According to DFT (r2SCAN), an In atom (bonded to 6 O; 2.79 Å from the defect) at interstitial H (charge -1; as a hydroxyl; nearest metals Ga at 2.5 Å, Ga at 2.7 Å, In at 2.8 Å, Ga at 3.2 Å and Zn at 3.2 Å) in amorphous InGaZnO4 (remark: such values missed their lab check, which had only other elements; a learned potential made the glass; it may ionize in a larger cell; metals trap two of the electrons, and in HSE06 such forms are almost never as stable as charge +1; includes a lasting rearrangement of the glass) has a quadrupole coupling C_Q of ¹¹⁵In of -189 MHz and a field-gradient asymmetry η of 0.87.